Q: What does r²SCAN give for an O atom (neighbours Ga at 1.77 Å (which has 3 O), Ga at 1.83 Å (4 O), Zn at 2.08 Å (5 O); 3.12 Å from the defect) at an O vacancy (charge +2; the missing O was bonded to 1 In, 1 Ga and 1 Zn; nearest metals In at 2.1 Å, Ga at 2.4 Å, Zn at 2.7 Å, Ga at 3.6 Å and Ga at 3.7 Å) in a-InGaZnO₄ cooled at a rate of 3 × 10¹² K/s (remark: not checked against measurements; a learned potential made the glass; includes a lasting rearrangement of the glass; without the cell's charged background, about 0.2 eV higher per unit of positive charge; with the core hole its sign may differ)?
A: The initial-state chemical shift of the O 1s binding energy from its mean in the defect-free film is 0.99 eV and the initial-state O 1s core-level binding energy shift relative to the same atom in the defect-free structure is 0.89 eV.

Q: What does GGA-PBEsol give for the band of the symmetric C-H stretch of CH3 bonded to Si (2 modes per cell) at the reacting site after the step SiMe2(NMe2)2 → SiMe2(NMe2)* + NMe2* on clean (0001) face of α-phase Al₂O₃ (simulation cell of 1.4 nm²) (remark: such values missed their lab check in r2SCAN+rVV10; other bonds also changed, which the equation doesn't show; the product may have lower forms)?
A: The intensity-weighted band center in the harmonic approximation is 2885 1/cm.

Q: What does RPBE give for interfacial Bi at coincident Cu(111)/w-AlN(0001̄) (N-terminated) (one impurity atom per 0.72 nm², near-coincidence match of 13:9 surface cells, in-plane rotation 13.9°, misfit accommodated by straining AlN -2.2% and -2.2%) (remark: the same calculation in r2SCAN missed its lab check; an idealized interface, with no sites tried inside the AlN; the cell's two interfaces act on each other across the thin layer; may depend strongly on the coverage; the fracture surfaces are metastable; the conductor would break within itself first; includes a transfer of charge that parted faces wouldn't have)?
A: The ΔW_sep per solute atom (Rice-Wang), solute on the AlN fracture surface, negative for embrittlement is -3.41 eV.

Q: What does GGA-PBEsol give for the band of the bend of OH bonded to two Hf (mixed with the Hf-O stretch of OH bonded to two Hf; symmetric Hf-O stretch of OH bonded to two Hf; the 6th highest in wavenumber of 7 such; one mode per cell) at the reacting site after the step O-HfCl3* + H2O → O-HfCl2(OH)* + HCl (earlier: HfCl4 binds at O-H and loses Cl as HCl) on amorphous HfO2 with 6.7 OH per nm² (1.2 nm² cell) (remark: not checked against measurements; one small patch, and a learned potential made the glass; the product may have lower forms; rough, from few k-points)?
A: The integrated IR absorption intensity per cell, summed over both in-plane polarisations is 80 km/mol.

Q: What does LAK on r²SCAN geometries give for an O atom (bonded to 2 Ga and 1 Zn; 2.91 Å from the defect) at an O vacancy holding one H (charge -1; as H on metal; the missing O was bonded to 1 Ga and 3 Zn; nearest metals Zn at 1.5 Å, Ga at 1.7 Å, Zn at 2.0 Å, Zn at 2.3 Å and Ga at 3.5 Å) in amorphous In-Ga-Zn-O (In:Ga:Zn = 1:3:6) (remark: such values missed their lab check; a learned potential made the glass; metals trap two of the electrons, and in HSE06 such forms are almost never as stable as charge +1)?
A: The C_Q(¹⁷O) is 5.57 MHz.

Task: estimate the r²SCAN-D4/SMD//B3LYP-D4 result for Si-H bond scission in Si(OH)₃-H by OH⁻ with N(CH₃)₄⁺ in water (microsolvated by 3 additional H2O, c(preassociated etchant) = 1 mol/L, competing associative path, not the lowest path found) (remark: this method missed its lab check).
Answer: overall free-energy barrier ΔG‡ (25 °C, largest climb from the reactants or any earlier minimum) 56.6 kJ mol⁻¹

Task: estimate the r²SCAN result for a free-standing 3.15 nm thick (100) film of PtAl2 [Fm-3m] (21 atomic layers, both faces Al-terminated) (remark: not checked against measurements).
Answer: energy ΔE above the bulk crystal at T = 0 K with Al metal as the reservoir for atoms in excess of stoichiometry 0.095 eV atom⁻¹ and nominal-area surface energy γ (0 K, excess atoms at the chemical potential of bulk Al metal) 1.40 J m-2

Q: What does BEEF-vdW on rescaled rev-vdW-DF2 geometries give for atomic N on the Si-terminated C49-TiSi2(021) surface (axes a < c < b, 1.2 N atoms/nm², most stable site) (remark: the same calculation in rev-vdW-DF2 missed its lab check on pure metals; the real surface would probably be partly covered by its own adatoms)?
A: The nitrogen adsorption energy ΔE_ads referenced to NH₃(g) − 3/2 H₂(g) (negative values are exothermic) is -0.31 eV.

Q: What does r²SCAN on r²SCAN+rVV10 geometries give for a Ta atom (in C8H24N4Ta; bonded to 4 N, and to 2 O of the surface) of the adsorbed product of the step O-H* + Ta(NMe2)5 → O-Ta(NMe2)4* + HNMe2 on amorphous Ta2O5 with 4.7 OH per nm² (coverage 0.79 per nm²) (remark: one small patch, and a learned potential made the glass; the surface is metastable, as it has a lower form; the product may have lower forms)?
A: The ground-state partial charge on Ta from Bader analysis is 2.66 e, the final-state partial charge on Ta from Bader analysis, including the charge of the core hole is 2.38 e and the Bader electron gain ΔN of the adsorbate in response to core ionization (overestimates the transferred charge) is 0.23.

Task: estimate the rev-vdW-DF2 result for SiBr₂I₂* → SiBr₂I* + I* on the Mo/Si-terminated (110) surface of tetragonal MoSi₂ (remark: not checked against measurements).
Answer: surface reaction energy ΔE, each adsorbate in its own cell -0.70 eV

Task: estimate the r²SCAN with a full core hole result for an O atom (of a hydroxyl; neighbours In at 2.07 Å (which has 6 O), In at 2.17 Å (5 O); H at 0.979 Å; 0.98 Å from the defect) at interstitial H (charge +1; as a hydroxyl; nearest metals In at 2.5 Å, In at 2.5 Å, In at 2.7 Å, Zn at 3.0 Å and In at 3.3 Å) in amorphous In-Ga-Zn-O (In:Ga:Zn = 2:1:2) (remark: such values missed their lab check; a learned potential made the glass).
Answer: O K-edge absorption onset shift relative to the same atom without the defect 1.77 eV and E_centroid(with defect) − E_centroid(without defect) for the same atom's O K-edge absorption 0.93 eV

Q: What does r²SCAN on HSE06 geometries give for a pair made of the oxygen self-interstitial and substitutional zirconium on the silicon site in low quartz (SiO₂) (charge +1, spin 1/2, about C1 symmetry, nucleus: Si with 4 O at 1.60 to 1.63 Å, 4.16 Å from the atom with the most spin)?
A: The net spin within the atom's Voronoi cell is 0.000 electrons.

Task: estimate the HSE result for Si on C's site next to vanadium (V, which isn't a vacancy) on Si's site in 4H-SiC [P63mc] (4H polytype, charge -1, spin 1, on the quasi-cubic site of C and the quasi-cubic site of Si, about C3v symmetry, nucleus: V with 4 C at 2.00 to 2.42 Å and 4 Si at 2.28 to 2.65 Å, part of the defect and with the most spin) (remark: not checked against measurements).
Answer: vanadium-51 quadrupolar coupling CQ 3.56 MHz and quadrupole asymmetry parameter 0.00

Task: estimate the RPBE on rescaled r²SCAN geometries (VASP) result for S_Au at the ISF on the (111) plane in Au [Fm3̄m] (bulk site taken as the zero of energy) (remark: not checked against measurements; a lower structure may be missing).
Answer: E_seg (hexagonal stacking, 1.2 Å from the fault midplane) -0.112 eV and relative energy of the site with local cubic stacking at a distance of 3.6 Å from the middle of the fault -0.034 eV

Q: What does HSE06 ΔSCF on r²SCAN+rVV10 geometries give for a surface Si atom (bonded to O and 2 Si, and to F of the adsorbate; 1.6 Å below the adsorbate-free surface's top heavy atom) beside reacted MoF6 (split into F5Mo (on Ge) and F (on Si)) on Si₀.₅Ge₀.₅(100) with all dimers as OH–Si–Ge–H, alternating in orientation along the row (adsorbed at an areal density of 0.82/nm²) (remark: its lab check passed, but had no case like this; one random arrangement of the alloy; other products may be lower)?
A: The binding energy Eb of the silicon 2p3/2 level with respect to the vacuum level of the surface without adsorbates (calibrated to one measured line) is 105.72 eV and the Si 2p3/2 CLS relative to the substrate component is 1.98 eV.

Task: estimate the harmonic transition-state theory on RPBE//rev-vdW-DF2 result for the reaction Ti(N(CH3)2)2Cl2* → Ti(N(CH3)2)2Cl* + Cl* on Al-terminated Al3Ti(110) precovered with 5.0 C2H5 per nm² (A = 1.4 nm²) (remark: only an estimate, as no saddle converged; may be too fast, as any rise to the separated fragments isn't counted).
Answer: log10 of the unblocked reaction probability per gas-surface encounter at 300 °C (no blocking by the layer) -28.8